Formula & Theory & Remark & Result & experiment \\
\hline
Fm-3m Mg2Si(110) on F-43m GaN(110) & r2SCAN+rVV10 & - & work of separation W$_{sep}$ 2.22 J/m^2; minimum interfacial distance 2.09 Å; interface dipole (ID) -0.17 eV & - \\
film of platinum(001) on La-terminated lanthanum oxyorthosilicate (010) & r2SCAN+rVV10 & this method failed a lab check: a work of adhesion's change between two substrates & work of separation W$_{sep}$ 1.22 J/m^2; work of adhesion (capped at twice the metal surface energy) 1.22 J/m^2; wetting angle θ 121 degrees & - \\
tetragonal Ga$_{2}$AsP(001) [zincblende (100)]/tetragonal barium tungstate (001) interface & r2SCAN+rVV10 & - & work of separation W$_{sep}$ 0.85 J/m^2; minimum interfacial distance 2.09 Å; interface dipole (ID) 1.61 eV & - \\
ZrB2 on InP(001) & DFT-r2SCAN & - & interfacial energy σ 1.48 J/m^2 & - \\
AlGaSb (Al fraction 0.625)/InAlSb (In fraction 0.125) heterojunction, coherently strained to (001)-oriented AlSb & HSE06 + spin-orbit coupling & - & conduction band offset E$_{c}$(In$_{0.125}$Al$_{0.875}$Sb) − E$_{c}$(Al$_{0.625}$Ga$_{0.375}$Sb) 0.063 eV; valence band offset E$_{v}$(Al$_{0.625}$Ga$_{0.375}$Sb) − E$_{v}$(In$_{0.125}$Al$_{0.875}$Sb) 0.090 eV; computed band gap E$_{g}$ of Al$_{0.625}$Ga$_{0.375}$Sb 1.286 eV; computed band gap E$_{g}$ of In$_{0.125}$Al$_{0.875}$Sb 1.439 eV & - \\
monolayer GaSe on Pt3Sn(111) & r2SCAN+rVV10 & - & W$_{ad}$ (unrelaxed) 0.670 J/m^2; interface distance d 2.673 Å; WF of the contact 5.246 eV; shift of the vacuum level caused by the 2D overlayer -0.984 eV & - \\
Ni$_{2}$In$_{3}$/AlGaN$_{2}$(10$\bar{1}$0) interface & DFT-r2SCAN & - & interfacial energy σ 1.95 J/m^2 & - \\
tantalum/boron phosphide (110) interface & r2SCAN with HSE06 band edges & this method failed a lab check: a barrier's change between two contacts on one III–V crystal; this method failed a lab check: a barrier's change between two nitrides or other such compounds on Si or Ge & Φ$_{Bn}$ 0.99 eV; Φ$_{Bp}$ 0.96 eV & - \\
hexagonal indium(III) selenide (10$\bar{1}$0) contacted by rhombohedral Pt$_{3}$Te$_{4}$(0001) & r2SCAN+rVV10 with HSE06 band edges & this method failed a lab check: a barrier's change between two metals on one substrate & Φ$_{Bn}$ 0.77 eV; Φ$_{Bp}$ 1.09 eV & - \\
lead/silicon(110) interface & r2SCAN with HSE06 band edges & - & Φ$_{Bn}$ 0.71 eV; Φ$_{Bp}$ 0.41 eV & Pb on Si: Schottky barrier for electrons = 0.6 eV (300 K), Schottky barrier for holes = 0.56 eV (p-type) \\
cubic titanium nickel tin (110)/cubic copper niobium selenide (110) heterojunction & r2SCAN+rVV10 with HSE06 band edges & - & valence band offset E$_{v}$(TiNiSn) − E$_{v}$(Cu$_{3}$NbSe$_{4}$) 0.51 eV; conduction band offset E$_{c}$(TiNiSn) − E$_{c}$(Cu$_{3}$NbSe$_{4}$) -1.04 eV & - \\
h-YInO$_{3}$(11$\bar{2}$0)/orthorhombic SrGd$_{2}$O$_{4}$(100) interface & r2SCAN+rVV10 & - & work of separation W$_{sep}$ 2.29 J/m^2; minimum interfacial distance 2.09 Å; interface dipole (ID) 1.26 eV & - \\
trigonal germanium dioxide (10$\bar{1}$0)/titanium dioxide (101) (I4$_{1}$/amd) interface & r2SCAN+rVV10 & - & work of separation W$_{sep}$ 1.86 J/m^2; minimum interfacial distance 1.77 Å; interface dipole (ID) -0.24 eV & - \\
cubic silicon(110)/monoclinic Cu$_{2}$SiSe$_{3}$(010) heterojunction & r2SCAN+rVV10 with HSE06 band edges & - & valence band offset E$_{v}$(Si) − E$_{v}$(Cu$_{2}$SiSe$_{3}$) 0.02 eV; conduction band offset E$_{c}$(Si) − E$_{c}$(Cu$_{2}$SiSe$_{3}$) -0.28 eV & - \\
silicon/a-Hf$_{0.6}$Al$_{0.4}$O$_{1.8}$ interface & dielectric-dependent PBE0 & a learned potential made the glass; this method failed its lab check & computed E$_{g}$ (insulator) 6.584 eV & - \\
cubic SiC$_{2}$N$_{4}$(100)/cubic barium sulfide (100) interface & r2SCAN+rVV10 & - & work of separation W$_{sep}$ 1.10 J/m^2; minimum interfacial distance 2.15 Å; interface dipole (ID) 2.55 eV & - \\